[DFT (PBEsol)] SrRbCl3 [R-3, #148] (remark: doubtful): reciprocal of the direction-averaged inverse hole effective mass = 2.023 m₀